Calculated properties

AgInS2 in Pna21, (110) surface, 10.6 Å film by r2SCAN+rVV10 -> VBM depth below vacuum 6.05 eV
ordered ZrSn₀.₅Si₀.₅O₄ (100) surface in #119, d_slab = 6.8 Å by HSE06@PBE -> VBM depth below vacuum 8.49 eV
InAgSe₂ (100) surface in #129, d_slab = 7.9 Å by WC -> VBM depth below vacuum 4.62 eV
Na₂BaS₂ (112̄0) surface in #164, d_slab = 13.6 Å by PBEsol -> VBM depth below vacuum 4.43 eV
Ga3NPAs in Cm, (010) surface, 3.7 Å film by PBEsol -> VBM depth below vacuum 5.60 eV
rock-salt MgS in Fm-3m, (001) surface, 7.8 Å film by MS2 -> VBM depth below vacuum 5.75 eV
ordered Ga₀.₂Al₀.₈P₀.₈As₀.₂ (112̄0) surface in #160, d_slab = 7.8 Å by AM05 -> VBM depth below vacuum 5.36 eV
Bi₃SbSe₃Te₃, sheet by PBE -> VBM depth below vacuum 5.37 eV
SrMg2N2 in P-3m1, (11-20) surface, 7.3 Å film by HSE06 -> VBM depth below vacuum 3.89 eV
rutile GeO2 in P42/mnm, (001) surface, 7.2 Å film by PBE -> VBM depth below vacuum 6.99 eV
ordered CdS₀.₄Se₀.₄Te₀.₂ (100) surface in #119, d_slab = 4.3 Å by PBEsol -> VBM depth below vacuum 5.38 eV
ordered In₀.₂₅Ga₀.₇₅Se in #8, sheet, 1-layer by r2SCAN+rVV10 (remark: doubtful) -> VBM depth below vacuum 6.06 eV